DFT results

[DFT-LDA] Ga3Al3PSb5 (space group P3m1, trigonal): lattice parameter a = 4.237 Å, lattice constant c = 20.76 Å
[MACE-MPA-0 (machine-learned potential)] Sc4YN5 (space group C2/m, monoclinic), V_Y[0] center, 50-atom cell, μi = μi(pure element): defect formation energy = 6.67 eV
[DFT (PBE)] CuInSSe (11-20) (space group P3m1, trigonal), film 8.0 angstroms in thickness: electron affinity χ = 4.65 eV
[DFT (PBEsol)] Si3GeSn2 (space group Imm2), (100) surface, 6.2 Å film, hydrogen-capped: IP = 4.59 eV
[DFT (PBE)] VNbO5 (space group P2/m, monoclinic): E_form = -2.39 eV atom⁻¹
[DFT (PBEsol)] ordered In0.5Ga0.5P0.75As0.25 (space group R3m, rhombohedral), Cd_In center (next to 4 P), sublattice concentration 1/8: lattice parameter a = 4.011 Å, lattice constant c = 40.05 Å, average of the 4 shortest interatomic distances from the doping site = 2.496 Å, relative change in volume per atom = -0.477 %
[PBE0@PBE] ordered Sn0.5Ge0.5Se (space group P21/m, monoclinic), nanosheet, thickness of 2 layers: IP = 5.28 eV
[PBE0] GeHf2O6 (space group C222, orthorhombic), N_O center (next to 2 Hf), doped with 16.7% nitrogen: calculated gap between the highest occupied and lowest unoccupied levels = 2.758 eV, net spin magnetisation per cell = 1 μ_B, maximum site-projected spin moment = 0.560 μ_B
[WC] Fe3Ni2 (10-11) (space group R-3m, rhombohedral), film 9.9 angstroms in thickness: surface energy per unit area = 3.03 J m-2
[DFT (PBEsol)] ordered Sn0.5Ge0.25Si0.25O2 (space group I-4, tetragonal), Si_Sn[0] center (4-fold site), 24-atom cell, μi = μi(pure element): defect formation energy = -1.04 eV
[DFT (PBE)] platinum (1 1 0), film 6.9 angstroms in thickness (remark: doubtful: it includes the strain energy of another functional's geometry): surface energy per unit area = 1.84 J m-2; vs experimental value: Pt (Fm-3m): mean surface energy = 2.28 J/m² (solid at melting point)
[PET-OMat-S (machine-learned potential)] GaBNP (space group Pmn21, orthorhombic): VRH shear modulus G = 117.0 GPa, VRH Young's modulus = 279.0 GPa, Poisson's ratio (Voigt–Reuss–Hill average) = 0.193, empirically estimated Vickers hardness = 17.66 GPa, polycrystalline P-wave velocity = 8.379 km/s, transverse sound velocity vt of the polycrystalline aggregate = 5.169 km/s
[DFT (PBEsol)] hcp palladium (10-10), film 9.4 angstroms in thickness (remark: doubtful: the cells may differ in a second way, such as a distortion that only some of them made, so their differences needn't come from the stated change): nearest-neighbor distance averaged over all atoms = 2.659 Å, vertical distance between the film's topmost and bottommost nuclei = 6.965 Å, shortest interatomic distance = 2.659 Å
[r2SCAN+rVV10] PdNiGeSi (0 0 1) (space group P21/m, monoclinic), film 12.0 angstroms in thickness: D(E) averaged from about 0.2 eV below to about 0.2 eV above EF = 0.360 states/eV per atom
[DFT (PBEsol)] Al6As4BiSb (space group C222, orthorhombic): incompressibility = 63 GPa
[PET-OMat-S (machine-learned potential)] Cd3CoSe3S (space group Amm2, orthorhombic): VRH shear modulus G = 17.34 GPa, VRH Young's modulus = 46.41 GPa, maximum phonon frequency at Γ (simulation cell) = 240.1 cm-1, energy of mixing ΔE_mix (reference states: Cd3CoS4 and Cd3CoSe4, both in space group Amm2) = 18.40 meV/atom, Poisson's ratio (Voigt–Reuss–Hill average) = 0.338, polycrystalline P-wave velocity = 3.697 km/s
[DFT (r2SCAN)] TaMoS2Se2 (space group P3m1, trigonal): D(E) averaged from about 0.4 eV below to about 0.4 eV above EF = 0.338 states/eV per atom
[MACE-MPA-0 (machine-learned potential)] CrMoCN (space group P3m1): VRH shear modulus G = 146.2 GPa, VRH Young's modulus = 384.7 GPa, C11 = 518.6 GPa, C12 = 235.2 GPa, C13 = 258.9 GPa, C33 = 594.4 GPa
[DFT (r2SCAN)] ordered GaP0.5As0.5 (space group Pm, monoclinic), Cu_i[0] center, 24-atom cell, μi = μi(pure element): defect formation energy = 2.30 eV
[DFT (PBE)] LaIrP (space group I41md, tetragonal): D(E) averaged from about 0.2 eV below to about 0.2 eV above EF = 0.591 states/eV per atom
[HSE06@PBE] SnGe2STe2 (0 1 0) (space group Cm, monoclinic), film 4.2 angstroms in thickness: calculated band gap = 1.51 eV
[DFT (PBEsol)] Ti2CoAuGe2 (space group Pmn21, orthorhombic): incompressibility = 168 GPa
[DFT (PBE)] Sc3PbC (space group P4/mmm, tetragonal), biaxially strained by -1.5% in the ordered crystal's own (001) plane: lattice parameter a = 4.492 Å, lattice constant c = 4.583 Å
[optB88-vdW] Sr2TiNbO6 (space group Fm-3m, cubic), V_Sr[0] center, supercell of 30 atoms: D(E) averaged from about 0.4 eV below to about 0.4 eV above EF = 0.130 states/eV per atom
[DFT (r2SCAN)] ordered Si0.5Ge0.5C2N4 (space group P-43m, cubic): V/N = 22.0 A^3/atom
[DFT (PBEsol)] PbZrS2F2, Zr_Pb[0] center in a sheet, supercell of 24 atoms: thickness excluding van der Waals radii = 4.973 Å, mean outward displacement of first-shell atoms from the defect site = -0.079 Å, maximum host-atom displacement = 0.132 Å
[DFT (PBEsol)] Hf3TiN4 (space group Pm-3m): D(E) averaged from about 0.4 eV below to about 0.4 eV above EF = 0.354 states/eV per atom
[DFT (PBEsol)] CoNiAsSb (11-20) (space group P3m1, trigonal), film 7.4 angstroms in thickness: nearest-neighbor distance averaged over all atoms = 2.351 Å, vertical distance between the film's topmost and bottommost nuclei = 6.229 Å, shortest interatomic distance = 2.255 Å
[DFT (PBE)] NaPd3O4 (space group Pm-3n, cubic), Na_Pd[0] center, supercell of 32 atoms (remark: doubtful): D(E) averaged from about 0.4 eV below to about 0.4 eV above EF = 0.576 states/eV per atom
[PBE0@PBE] K2S3 (space group Cmc21), (100) surface, 3.6 Å film: IP = 5.87 eV
[r2SCAN+rVV10] YScInN3 (space group Imm2), (010) surface, 4.7 Å film: electron affinity χ = 2.23 eV
[DFT (PBEsol)] MgSi2 (space group R-3m, rhombohedral), O_i[0] center, Mg-rich limit, 48-atom supercell (remark: doubtful): defect formation energy = -4.27 eV